Simulation summary

compound, case, method, remark, net reaction energy per atom removed [eV]
a-HfO₂ with an areal fluorine density of 6.7×10¹⁴ cm⁻², "reaction Hf* + 4 F* + NH3(g) → Hf vacancy + HfF4(NH3)(g) at a top Hf atom (originally bonded to 5 F and 1 O), A = 1.19 nm² per surface cell", ωB97M-V//r2SCAN+rVV10, "not checked against measurements; one patch of a glass that a learned potential made; the surface is metastable, as it has a lower form", 3.38
5-coordinate surface site on α-AlF₃(011̄2), "reaction Al* + 3 F* + 2 SiH4(g) → Al vacancy + AlH2F(g) + 2 SiH3F(g) at a top Al atom (originally bonded to 5 F), A = 1.92 nm² per surface cell", r2SCAN+rVV10, this method missed its lab check on which materials etch, 6.85